DFT results

V4Ga2PN (#164), superlattice with 1/1 periodicity by DFT (PBEsol) (remark: doubtful: it includes the strain energy of another functional's geometry) => energy of formation -0.58 eV/atom
Ti4P2IBr (P-6m2), 2 + 2 superlattice by DFT (PBE) => energy of formation -0.75 eV/atom
MoReS2Se2 (#8) by PBE+D3(BJ) => energy of formation -0.56 eV/atom
Cd2ZnSe2Te (#44) by SevenNet-0 (machine-learned potential) => energy of formation -0.59 eV/atom